Calculated properties

formula, case, theory, remark, result
reaction Rh(cod)(Cp)* → Rh(cod)* + (Cp)* on Rh(211) precovered with 11.2 H per nm², "1.78 nm² cell, cod: 1,5-cyclooctadiene", harmonic transition-state theory on optB88-vdW//rev-vdW-DF2, "the same calculation in rev-vdW-DF2 missed its lab check on clean surfaces' barriers; an adsorbate's ring lies on the surface, and has nearly left its metal; the barrier may be too high, as the path starts above the reactants' lowest state; may be too fast, as any rise to the separated fragments isn't counted", "200 °C forward rate constant, log10(k/s⁻¹) 2.2; 300 °C forward rate constant, log10(k/s⁻¹) 4.0; 400 °C forward rate constant, log10(k/s⁻¹) 5.2"
reaction of adsorbed hfac with adsorbed HCOOH to give adsorbed Hhfac and adsorbed HCOO on Ir(100), "Hhfac: hexafluoroacetylacetone (enol), hfac: hexafluoroacetylacetonate", harmonic transition-state theory on r2SCAN+rVV10//rev-vdW-DF2, the same calculation in rev-vdW-DF2 missed its lab check on barriers, "log10 of the forward rate constant in site⁻¹ s⁻¹ at 200 °C and unit coverages 11.4; log10 of the forward rate constant in site⁻¹ s⁻¹ at 300 °C and unit coverages 11.5; log10 of the forward rate constant in site⁻¹ s⁻¹ at 400 °C and unit coverages 11.6; log10 of the reverse rate constant in s⁻¹ at 300 °C, per site at unit coverages 6.4"
ZrI₄* + AlI₃* → AlI₄* + ZrI₃* over Al-terminated ZrAl₃(110) in the D0_23 structure, -, harmonic transition-state theory on rev-vdW-DF2, "this method missed its lab check on barriers; the path's real top is probably higher; only an estimate, as no saddle converged; further bonds break past the saddle", "log10 of the forward rate constant in site⁻¹ s⁻¹ at 200 °C and unit coverages -1.6; log10 of the forward rate constant in site⁻¹ s⁻¹ at 300 °C and unit coverages 1.1; log10 of the forward rate constant in site⁻¹ s⁻¹ at 400 °C and unit coverages 3.1; log10 of the reverse rate constant in s⁻¹ at 300 °C, per site at unit coverages 13.1"
the reaction SiH2Cl2* → SiH2Cl* + Cl* on Si-terminated NbSi2(10-12) precovered with 16.9 Nb per nm², 1.53 nm² cell, harmonic transition-state theory on RPBE//rev-vdW-DF2, the surface itself rearranges; an adsorbed state may be short-lived; it may split as it lands; the layer has a lower arrangement that the search missed; the layer is metastable; further bonds break past the saddle, "200 °C forward rate constant, log10(k/s⁻¹) 12.6; 300 °C forward rate constant, log10(k/s⁻¹) 12.6; 400 °C forward rate constant, log10(k/s⁻¹) 12.6"
reaction Hf(N(CH3)2)3(NH)* → Hf(N(CH3)2)2(NH)* + N(CH3)2* on Hf/N-terminated HfN(100), -, harmonic transition-state theory on r2SCAN+rVV10//rev-vdW-DF2, the same calculation in rev-vdW-DF2 missed its lab check on barriers, "200 °C forward rate constant, log10(k/s⁻¹) 1.7; 300 °C forward rate constant, log10(k/s⁻¹) 3.6; 400 °C forward rate constant, log10(k/s⁻¹) 5.0; log10 of the reverse rate constant in s⁻¹ at 300 °C, per site at unit coverages 6.3"
reaction Al(CH3CH(CH2)CH3)2* → Al(CH3CH(CH2)CH3)* + CH3CH(CH2)CH3* on Al/Cu-terminated θ-CuAl2(101), -, harmonic transition-state theory on optB88-vdW//rev-vdW-DF2, the same calculation in rev-vdW-DF2 missed its lab check on barriers, "200 °C forward rate constant, log10(k/s⁻¹) 6.4; 300 °C forward rate constant, log10(k/s⁻¹) 7.4; 400 °C forward rate constant, log10(k/s⁻¹) 8.2; log10 of the reverse rate constant in s⁻¹ at 300 °C, per site at unit coverages 8.2"
"bond-breaking step CH₃CH₂OH* → CH₂CH₂OH* + H* on fluorine-precovered ruthenium (0001), 11.8 F nm⁻²", surface cell area 1.02 nm², harmonic transition-state theory on optB88-vdW//rev-vdW-DF2, "the same calculation in rev-vdW-DF2 missed its lab check on clean surfaces' barriers; the barrier may be too high, as the path starts above the reactants' lowest state", "200 °C forward rate constant, log10(k/s⁻¹) -6.6; 300 °C forward rate constant, log10(k/s⁻¹) -3.4; 400 °C forward rate constant, log10(k/s⁻¹) -1.2; log10 of the reverse rate constant in s⁻¹ at 300 °C, per site at unit coverages 11.1"
reaction cyclo[C(CH₃)(SiI)CHCHCHCH]* → cyclo[C(CH₃)(Si)CHCHCHCH]* + I* on Si-terminated HfSi(210) (axes b < c < a), -, harmonic transition-state theory on RPBE//rev-vdW-DF2, "no saddle, as the path falls straight to the products", "200 °C forward rate constant, log10(k/s⁻¹) 10.1; 300 °C forward rate constant, log10(k/s⁻¹) 10.5; 400 °C forward rate constant, log10(k/s⁻¹) 10.8; log10 of the reverse rate constant in s⁻¹ at 300 °C, per site at unit coverages 11.2"
reaction Ni(dmap)2* → Ni(CH3N(CH3)CH2C(CH3)O)(dmap)* + H* on Al/Ni-terminated NiAl(110) precovered with 7.3 CH3 per nm², "1.64 nm² cell, dmap: 1-dimethylamino-2-propoxide", harmonic transition-state theory on optB88-vdW//rev-vdW-DF2, "the same calculation in rev-vdW-DF2 missed its lab check on clean surfaces' barriers; may be too fast, as any rise to the separated fragments isn't counted", "200 °C forward rate constant, log10(k/s⁻¹) -1.9; 300 °C forward rate constant, log10(k/s⁻¹) 0.8; 400 °C forward rate constant, log10(k/s⁻¹) 2.6; log10(reaction probability per collision from the gas) at 300 °C, site blocking by the layer ignored -8.3"
"acac release from surface-bound AlH₂(acac) on Al-terminated Ni₂Al₃(101̄1), with both fragments remaining adsorbed", acac: acetylacetonate, harmonic transition-state theory on rev-vdW-DF2, "this method missed its lab check on barriers; a bond is so stretched that an adsorbate may be little more than its pieces; the saddle has no imaginary mode on a rigid slab; the barrier may be far too high, as the path may not begin at the reactant's lowest pose", "200 °C forward rate constant, log10(k/s⁻¹) 4.6; 300 °C forward rate constant, log10(k/s⁻¹) 6.1; 400 °C forward rate constant, log10(k/s⁻¹) 7.2"
the reaction Ni(CH2CHCH2)2* → Ni(CH2CHCH2)(CH2CHCH)* + H* on Ni/Si-terminated NiSi(111) precovered with 2.6 N(CH3)2 per nm², 1.16 nm² cell, harmonic transition-state theory on rev-vdW-DF2, "this method missed its lab check on clean surfaces' barriers; the layer rearranges into a higher form than its reference, and a lower one may exist; may be too fast, as any rise to the separated fragments isn't counted", "200 °C forward rate constant, log10(k/s⁻¹) 5.6; 300 °C forward rate constant, log10(k/s⁻¹) 6.7; 400 °C forward rate constant, log10(k/s⁻¹) 7.5"
reaction Al(N(CH3)2)I2* → AlI2* + N(CH3)2* on Al/Cu-terminated η2-CuAl(001) (axes b < c < a), -, harmonic transition-state theory on rev-vdW-DF2, this method missed its lab check on barriers; the saddle has no imaginary mode on a rigid slab, "200 °C forward rate constant, log10(k/s⁻¹) 4.3; 300 °C forward rate constant, log10(k/s⁻¹) 6.0; 400 °C forward rate constant, log10(k/s⁻¹) 7.1; log10 of the reverse rate constant in s⁻¹ at 300 °C, per site at unit coverages 9.2; log10 of the reaction probability per gas-surface collision at 300 °C 0.0"
dissociation of adsorbed Al(C₂H₅)₃ into adsorbed Al(C₂H₅)₂ and C₂H₅ on the Al/Sc-terminated Al₃Sc(111) surface bearing 6.9 Cl atoms per nm², surface cell area 1.16 nm², harmonic transition-state theory on optB88-vdW//rev-vdW-DF2, "the same calculation in rev-vdW-DF2 missed its lab check on clean surfaces' barriers; the layer rearranges into a higher form than its reference, and a lower one may exist; may be too fast, as any rise to the separated fragments isn't counted", "200 °C forward rate constant, log10(k/s⁻¹) 5.0; 300 °C forward rate constant, log10(k/s⁻¹) 6.0; 400 °C forward rate constant, log10(k/s⁻¹) 6.6"
"elementary step Si₃H₈(ads) + Br(ads) → SiH₃SiH₂SiH₂(ads) + HBr(ads) on C54-TiSi₂(131) (Si/Ti termination, axes a < b < c)", -, harmonic transition-state theory on r2SCAN+rVV10//rev-vdW-DF2, "the same calculation in rev-vdW-DF2 missed its lab check on barriers; the saddle has no imaginary mode on a rigid slab; close to its periodic image, so may depend on the cell's size", log10 of the forward rate constant in site⁻¹ s⁻¹ at 200 °C and unit coverages -10.4; log10 of the forward rate constant in site⁻¹ s⁻¹ at 300 °C and unit coverages -6.3; log10 of the forward rate constant in site⁻¹ s⁻¹ at 400 °C and unit coverages -3.4
MoOCl₃* dissociation to MoCl₃* + O* on O/Mo(110) with an initial coverage of 10.7 O atoms/nm², surface cell area 1.12 nm², harmonic transition-state theory on r2SCAN+rVV10//rev-vdW-DF2, "the same calculation in rev-vdW-DF2 missed its lab check on clean surfaces' barriers; the layer rearranges into a higher form than its reference, and a lower one may exist; an adsorbed state may be short-lived; it may split as it lands; a ligand has nearly left the adsorbed molecule; the layer has a lower arrangement that the search missed; the barrier may be far too high, as the path may not begin at the reactant's lowest pose; only an estimate, as no saddle converged; may be too fast, as any rise to the separated fragments isn't counted", "200 °C forward rate constant, log10(k/s⁻¹) -6.6; 300 °C forward rate constant, log10(k/s⁻¹) -3.2; 400 °C forward rate constant, log10(k/s⁻¹) -0.8"
reaction Ti(N(CH3)2)Cp(NH)* + H* → TiCp(NH)* + HN(CH3)2* on N/Ti-terminated TiN(100), -, harmonic transition-state theory on optB88-vdW//rev-vdW-DF2, "the same calculation in rev-vdW-DF2 missed its lab check on barriers; the saddle is only one stage's, and another may be higher; DFT didn't follow the whole path", "log10 of the forward rate constant in site⁻¹ s⁻¹ at 200 °C and unit coverages -4.3; log10 of the forward rate constant in site⁻¹ s⁻¹ at 300 °C and unit coverages -1.3; log10 of the forward rate constant in site⁻¹ s⁻¹ at 400 °C and unit coverages 0.9; log10 of the reverse rate constant in s⁻¹ at 300 °C, per site at unit coverages 5.2"
elementary step MoF₅(ads) + H(ads) → MoF₄(ads) + HF(ads) on the Si-terminated (110) surface of Mo₅Si₃, -, harmonic transition-state theory on RPBE//rev-vdW-DF2, a much lower path may exist, "log10 of the forward rate constant in site⁻¹ s⁻¹ at 200 °C and unit coverages -10.4; log10 of the forward rate constant in site⁻¹ s⁻¹ at 300 °C and unit coverages -6.2; log10 of the forward rate constant in site⁻¹ s⁻¹ at 400 °C and unit coverages -3.3; log10 of the reverse rate constant in s⁻¹ at 300 °C, per site at unit coverages -0.1"
elementary step SiHCl₃* → SiHCl₂* + Cl* on CoSi₂(111) (Si termination) with CH₂CHCH₂ pre-adsorbed at 6.3 per nm², surface cell area 1.12 nm², harmonic transition-state theory on optB88-vdW//rev-vdW-DF2, "the same calculation in rev-vdW-DF2 missed its lab check on clean surfaces' barriers; the surface itself rearranges; the search may have missed a lower arrangement of the layer; the barrier may be too low, as DFT didn't follow the whole path", "200 °C forward rate constant, log10(k/s⁻¹) -24.4; 300 °C forward rate constant, log10(k/s⁻¹) -18.0; 400 °C forward rate constant, log10(k/s⁻¹) -13.5; log10(reaction probability per collision from the gas) at 300 °C, site blocking by the layer ignored -29.1"
C–SiCl bond scission in cyclo[C(CH₃)(SiCl)CHCHCHCH]* giving (MeCp)* + SiCl* on Si-terminated ZrSi₂(021) (lattice axes c < a < b), -, harmonic transition-state theory on optB88-vdW//rev-vdW-DF2, the same calculation in rev-vdW-DF2 missed its lab check on barriers, "200 °C forward rate constant, log10(k/s⁻¹) 11.2; 300 °C forward rate constant, log10(k/s⁻¹) 11.6; 400 °C forward rate constant, log10(k/s⁻¹) 11.8; log10 of the reverse rate constant in s⁻¹ at 300 °C, per site at unit coverages 3.8"
"WCl₆(ads) → WCl₅(ads) + Cl(ads) on Si-terminated tetragonal WSi₂(112), N(CH₃)₂-precovered at 3.2 nm⁻²", surface cell area 1.24 nm², harmonic transition-state theory on r2SCAN+rVV10//rev-vdW-DF2, "the same calculation in rev-vdW-DF2 missed its lab check on clean surfaces' barriers; it may split as it lands; may be too fast, as any rise to the separated fragments isn't counted", "200 °C forward rate constant, log10(k/s⁻¹) 12.0; 300 °C forward rate constant, log10(k/s⁻¹) 12.1; 400 °C forward rate constant, log10(k/s⁻¹) 12.1"
the reaction TiCpCl2* → TiCl2* + (Cp)* on Si/Ti-terminated Ti5Si3(0001), -, harmonic transition-state theory on rev-vdW-DF2, "this method missed its lab check on barriers; the program warned about an electronic state; an adsorbate's ring lies on the surface, and has nearly left its metal", "200 °C forward rate constant, log10(k/s⁻¹) 6.2; 300 °C forward rate constant, log10(k/s⁻¹) 7.3; 400 °C forward rate constant, log10(k/s⁻¹) 8.2"
"SiH₂I₂* dissociation to SiHI₂* + H* over Si-precovered, Si-terminated NiSi₂(111) (15.6 adatoms/nm²)", surface cell area 1.15 nm², harmonic transition-state theory on optB88-vdW//rev-vdW-DF2, "the same calculation in rev-vdW-DF2 missed its lab check on clean surfaces' barriers; a lower path, on which other bonds change too, may exist; only an estimate, as no saddle converged", "200 °C forward rate constant, log10(k/s⁻¹) 6.5; 300 °C forward rate constant, log10(k/s⁻¹) 7.4; 400 °C forward rate constant, log10(k/s⁻¹) 8.1; log10 of the reaction probability per gas-surface collision at 300 °C -4.5"
Ir(cyclo[CCHCHCHCH])(CO)₂* → Ir(CO)₂* + cyclo[CCHCHCHCH]* on the Al/Ir-terminated IrAl(110) surface, -, harmonic transition-state theory on RPBE//rev-vdW-DF2, "an adsorbate's ring lies on the surface, and has nearly left its metal", "200 °C forward rate constant, log10(k/s⁻¹) 4.3; 300 °C forward rate constant, log10(k/s⁻¹) 5.9; 400 °C forward rate constant, log10(k/s⁻¹) 7.0"